Simulation summary

GFN1-xTB (tight binding) gives HfSi5C6 (R3) (-1.5% biaxial strain in the (0001) plane) a strain-induced change in total energy of 6.640 meV atom⁻¹ and a mean biaxial stress (tension positive) of -5.982 GPa.

PET-OMAD-S+D3(BJ) (machine-learned potential) predicts that ZrSSe (P21/m) ((100) in-plane biaxial strain of +0.75%) has a strain-induced change in total energy of 1.000 meV atom⁻¹ and a mean biaxial stress (tension positive) of 1.001 GPa.

mBEEF gives LiAuH2 (R-3m) (uniaxially strained by -3% along [0001]) a strain-induced change in total energy of 3.106 meV atom⁻¹ and a uniaxial stress σ (positive in tension) of -2.893 GPa.

PET-MAD-S 1.6 (machine-learned potential) predicts that Na4ZnAs2 (R-3m) ((0001) in-plane biaxial strain of -2.4%) has a strain-induced change in total energy of 4.933 meV atom⁻¹ and a mean biaxial stress (tension positive) of -1.335 GPa.

DFT (r2SCAN) predicts that AgAlSe2 (P-4m2) ((001) in-plane biaxial strain of +2.4%) has a strain-induced change in total energy of 5.544 meV atom⁻¹ and a mean biaxial stress (tension positive) of 1.499 GPa.

DFT-PBEsol predicts that AlNbO4 (Cmmm) (uniaxially strained by -1.5% along [100]) has a strain-induced change in total energy of 4.548 meV atom⁻¹ and a uniaxial stress σ (positive in tension) of -9.082 GPa.

DFT (r2SCAN) predicts that B1 MgSe (uniaxial strain ∥ [111]: -4.5%, transverse dimensions constant) has a strain-induced change in total energy of 17.77 meV atom⁻¹ and a uniaxial stress σ (positive in tension) of -6.331 GPa.

GFN1-xTB (tight binding) gives Ga3AlPAs3 (P3m1) ((0001) plane strained biaxially by +2%, remaining dimensions unchanged) a strain-induced change in total energy of 7.802 meV atom⁻¹ and a mean biaxial stress (tension positive) of 2.647 GPa.